DFT results

When the Cs_K defect in potassium sodium bromide (K₂Na₃Br₅) (I4/mmm, no. 139) (substituted fraction x = 1/10) is calculated with r2SCAN, the substitution energy E_sub is 0.4 eV.